Computed values

We ran PBE+U on NiInCa3O6 [R-3c] and found that its net magnetization is 0.09 Bohr magnetons per atom.